Simulation summary

According to PBEsol, In2Ga2AlP5 in R3m has an electron effective mass of 0.10 electron masses.